Computed values

| crystal | symmetry | functional | result |
|---|---|---|---|
| Li8N2Se | I41md | DFT-r2SCAN | hole effective mass in the ab plane 7.2 m_0; m<sub>h</sub>* along c 4.6 m_0 |
| FeAlBr<sub>6</sub> | Cm, No. 8 | r2SCAN+U+rVV10 | Bader partial charge averaged over Fe sites 1.41 e; Bader partial charge averaged over Al sites 2.35 e; Bader partial charge averaged over Br sites -0.63 e |